Crystal  Symmetry  Functional  Resistivity at 300 K of a square wire 8 nm wide in r2SCAN [μΩ cm]
SrPtSb  I4_1md  DFT (r2SCAN)  56.6
Mg6RhGe2H6  P-3m1  DFT (r2SCAN)  72.5
LiPdH  P4/mmm  DFT (r2SCAN)  8.2
YNi2SiP  I4mm  DFT (r2SCAN)  18.3
Pt2CdZn  P4/mmm  DFT (r2SCAN)  15.3
Zr3C  P63/mmc  DFT (r2SCAN)  55.1
LiNiZnGe  F-43m  DFT (r2SCAN)  19.8
LaNiAl4  Cmcm  DFT (r2SCAN)  27.8
BaIn2Al2  I4/mmm  DFT (r2SCAN)  43.1
Ta2MoRe  Fm-3m  DFT (r2SCAN)  15.7
LaZrN2  R-3m  DFT (r2SCAN)  36.5
η-Ti3N2  R-3m  DFT (r2SCAN)  49.6